## hexagonal lanthanum(III) oxide (P-3m1), F_{O}-Zr_{La} associate, +2 charge state, on the 6-fold coordinated O site (O–La = 2.73 Å)
DFT-r2SCAN results
remark: such values missed their lab check
initial-state chemical shift of the oxygen 1s binding energy for one atom 3.6 Å from the centre of the defect, referenced to the perfect lattice: 0.22 eV
initial-state chemical shift of the oxygen 1s binding energy for one atom 4.2 Å from the centre of the defect, referenced to the perfect lattice: 0.19 eV
initial-state chemical shift of the oxygen 1s binding energy for one atom 4.3 Å from the centre of the defect, referenced to the perfect lattice: 0.18 eV

## monoclinic zirconium oxide (P21/c), N_{O}-Ta_{Zr} associate, q = 0, 4-fold coordinated O site, host O–Zr bond lengths 2.15–2.27 Å
DFT-r2SCAN results
remark: such values missed their lab check
initial-state O 1s core-level shift (CLS) in binding energy vs. pristine bulk, mean over 2 atoms 3.4 Å from the defect centre: -0.03 eV
initial-state chemical shift of the oxygen 1s binding energy for one atom 3.5 Å from the centre of the defect, referenced to the perfect lattice: -0.01 eV
initial-state chemical shift of the oxygen 1s binding energy for one atom 3.7 Å from the centre of the defect, referenced to the perfect lattice: -0.01 eV
initial-state chemical shift of the oxygen 1s binding energy for one atom 4.7 Å from the centre of the defect, referenced to the perfect lattice: -0.11 eV

## ordered Hf0.5Zr0.5O2 (Pc), Ga_{Hf}-W_{Hf} associate, polar orthorhombic phase, alternating Hf/Zr (001) layers, charge state +1
DFT-r2SCAN results
remark: such values missed their lab check
initial-state chemical shift of the oxygen 1s binding energy for one atom 1.0 Å from the centre of the defect, referenced to the perfect lattice: 0.37 eV
initial-state chemical shift of the oxygen 1s binding energy for one atom 1.5 Å from the centre of the defect, referenced to the perfect lattice: 0.79 eV
initial-state chemical shift of the oxygen 1s binding energy for one atom 2.3 Å from the centre of the defect, referenced to the perfect lattice: 0.57 eV
initial-state chemical shift of the oxygen 1s binding energy for one atom 2.5 Å from the centre of the defect, referenced to the perfect lattice: -0.04 eV
initial-state chemical shift of the oxygen 1s binding energy for one atom 2.8 Å from the centre of the defect, referenced to the perfect lattice: 0.17 eV
initial-state O 1s core-level shift (CLS, binding-energy scale) from the perfect lattice for one atom in the shell 2.9 Å from the defect center, ranked 3rd of the shell's 3 site classes by decreasing value: -0.09 eV

## zircon-type hafnium(IV) silicate, Y_{Hf}-Va_{O} associate, defect charge of -1
DFT-r2SCAN results
remark: such values missed their lab check
initial-state chemical shift of the oxygen 1s binding energy for one atom 2.2 Å from the centre of the defect, referenced to the perfect lattice: -0.38 eV
initial-state chemical shift of the silicon 2p binding energy for one atom 2.3 Å from the centre of the defect, referenced to the perfect lattice: -0.97 eV
initial-state O 1s core-level shift (CLS) in binding energy vs. pristine bulk, mean over 2 atoms 2.4 Å from the defect centre: -0.55 eV
initial-state O 1s core-level shift (CLS) in binding energy vs. pristine bulk, mean over 2 atoms 2.5 Å from the defect centre: -0.70 eV
initial-state chemical shift of the silicon 2p binding energy for one atom 3.0 Å from the centre of the defect, referenced to the perfect lattice: -0.44 eV
O 1s binding energy shift from the defect-free crystal in the initial-state approximation, for one atom 3.2 Å from the defect centre (lower value of 2 site types at this distance): -0.71 eV

## m-hafnium dioxide, Si_{Hf}-Cu_{i} associate, defect charge of +1
DFT-r2SCAN results
remark: such values missed their lab check
initial-state chemical shift of the oxygen 1s binding energy for one atom 2.7 Å from the centre of the defect, referenced to the perfect lattice: 0.69 eV
initial-state chemical shift of the oxygen 1s binding energy for one atom 3.0 Å from the centre of the defect, referenced to the perfect lattice: 0.58 eV
initial-state chemical shift of the oxygen 1s binding energy for one atom 3.1 Å from the centre of the defect, referenced to the perfect lattice: 0.54 eV
initial-state chemical shift of the oxygen 1s binding energy for one atom 3.9 Å from the centre of the defect, referenced to the perfect lattice: 0.07 eV

## alpha-quartz germanium oxide, Hf_{Ge}-Va_{Ge} associate, defect charge of 0
DFT-r2SCAN results
remark: such values missed their lab check
initial-state O 1s core-level shift (CLS, binding-energy scale) from the perfect lattice for one atom in the shell 3.4 Å from the defect center, ranked 3rd of the shell's 3 site classes by decreasing value: -0.32 eV
initial-state O 1s core-level binding energy shift relative to the pristine crystal for an atom 3.4 Å from the defect center (2nd highest value among 3 inequivalent site types at that distance): 1.58 eV
initial-state ΔEB(O 1s), defective minus perfect crystal, for a single atom 3.4 Å from the defect centre (highest signed value of 3 site types there): 1.96 eV
initial-state chemical shift of the oxygen 1s binding energy for one atom 3.5 Å from the centre of the defect, referenced to the perfect lattice: -0.16 eV
initial-state chemical shift of the oxygen 1s binding energy for one atom 3.6 Å from the centre of the defect, referenced to the perfect lattice: -0.26 eV
initial-state chemical shift of the germanium 2p binding energy for one atom 3.7 Å from the centre of the defect, referenced to the perfect lattice: 0.40 eV

## zircon-type ZrSiO4, La_{Zr}-P_{Si} associate, defect charge of 0
DFT-r2SCAN results
remark: such values missed their lab check
initial-state O 1s core-level shift (CLS) in binding energy vs. pristine bulk, mean over 2 atoms 4.5 Å from the defect centre: 0.06 eV
initial-state chemical shift of the silicon 2p binding energy for one atom 4.6 Å from the centre of the defect, referenced to the perfect lattice: -0.25 eV